First-principles data

We ran r2SCAN+rVV10 on a surface Ge atom (bonded to 3 Ge, and to Hf of the adsorbate; 0.3 Å below the adsorbate-free surface's top heavy atom) beside the adsorbed product of the step Hf(NMe2)4 → Hf(NMe2)3* + NMe2* on bare Ge(100) p(2×2) surface with tilted dimers (surface concentration Γ = 0.78 nm⁻²) (remark: the product may have lower forms) and found that its min. Ge-Ge bond distance is 2.46 Å, its longest Ge-Ge bond distance is 2.53 Å and its Ge–Hf bond length to the adsorbate is 2.69 Å.